Calculated properties

formula & theory & d$_{min}$ (film–substrate) [Å] & interface dipole potential [eV] \\
\hline
Fd-3m LaMg2(111) on 6H SiC(0001)B & r²SCAN+rVV10 & 2.32 & -1.86 \\
orthorhombic Mo$_2$C (010)/β-Li$_3$Sb (111) interface & r²SCAN+rVV10 & 1.93 & 1.42 \\